{"compound": "zirconium silicate", "space_group": "I41/amd", "system": "Si vacancy, charge -3, spin 1/2, about Cs symmetry", "method": "DD-PBE0 on HSE06 geometries", "remark": "this charge is never the stable one", "N↑ − N↓ summed over all O atoms [electrons]": 1.00, "N↑ − N↓ summed over all Si atoms [electrons]": 0.01, "N↑ − N↓ summed over all Zr atoms [electrons]": -0.01}
{"compound": "clean ruthenium (0001) surface", "system": "reaction CoCp(CO)2 → CoCp(CO)2* (between the inhibitors; CoCp(CO)2 = dicarbonyl(cyclopentadienyl)cobalt) at a full inhibitor layer of bis(dimethylamino)dimethylsilane (bound by SiMe2(NMe2)2 → SiC6H17N2* + ½ H2; 1.9 per nm²), 1.57 nm² cell, gas at 10 Pa", "method": "transition-state theory on r2SCAN+rVV10", "remark": "not checked against measurements; from a constrained structure, not a true saddle; the inhibitors move aside, over an unknown barrier; the top may be a constrained point on the way into the layer; with estimated vibrations", "base-10 logarithm of the per-site net rate in s⁻¹ at 150 °C, assuming no competing reactions": 1.0, "base-10 logarithm of the per-site net rate in s⁻¹ at 250 °C, assuming no competing reactions": 0.5, "base-10 logarithm of the per-site net rate in s⁻¹ at 350 °C, assuming no competing reactions": 0.3}
{"compound": "the reaction CH2C(O)CHCO* + O* → CHC(O)CHCO* + OH* on Co(0001)", "method": "RPBE//rev-vdW-DF2", "barrier height from the separately adsorbed reactants [eV]": 1.49}
{"compound": "AlN in the flat-layer P6_3/mmc-type hexagonal structure (planarity imposed), with Mg on 16.7% and Ta on 8.33% of cation sites", "system": "clamped to the wurtzite phase's (0001) plane at -1% biaxial strain, one quasi-random Al36Mg8Ta4N48 cell", "method": "HSE06 on r2SCAN+rVV10 geometries", "remark": "not checked against measurements", "total energy difference with respect to the wurtzite-phase film [meV per formula unit]": 393.3}
{"compound": "Cu(110) slab, initially bare, with O surface coverage of 16.7 atoms per square nanometre", "system": "removal of one surface atom as CuO(g), 0.72 nm² cell", "method": "rev-vdW-DF2//r2SCAN+rVV10", "remark": "not checked against measurements; a rebuilt layer, which a real surface needn't reach; an upper bound; r2SCAN+rVV10's magnetism here may be an artefact", "E_removal (easiest site found, any ligands from the surface) [eV]": 5.13}
{"compound": "V substituted at the Ti position in non-crystalline Ti42C17N41", "system": "mean over sites", "method": "r2SCAN", "remark": "a learned potential made the glass", "q_Bader(V) [e]": 1.64, "V_Bader(V) [Å3]": 8.4, "μ(V) [μB]": 0.5, "nearest-neighbour distance from V [Å]": 1.92}
{"compound": "the reaction H2O* + Cl* → HCl* + OH* on Mo/N-terminated β-Mo2N(001)", "method": "harmonic transition-state theory on optB88-vdW//rev-vdW-DF2", "remark": "the same calculation in rev-vdW-DF2 missed its lab check on barriers; a lower minimum lies just before the saddle", "log10 of the forward rate constant in s⁻¹ at 200 °C, per site at unit coverages": 0.2, "log10 of the forward rate constant in s⁻¹ at 300 °C, per site at unit coverages": 2.4, "log10 of the forward rate constant in s⁻¹ at 400 °C, per site at unit coverages": 4.0}
{"compound": "Be/Si co-substituted wurtzite AlN with cation-site fractions of 25% Be and 25% Si", "system": "stress-free, one quasi-random Al24Be12Si12N48 cell", "method": "LDA", "remark": "the same calculation in r2SCAN+rVV10 missed its lab check", "kt² [%]": 4.5}